First-principles data

According to HSE06@PBE, MgBaK₂P₂O₈ (P-3m1) ((0001)-plane biaxial strain: -0.5%) has a theoretical minimum direct band gap of 7.535 eV.
At the optB88-vdW level, CuCdZn2O4 (Pm) shows a formation energy of -1.36 eV/atom.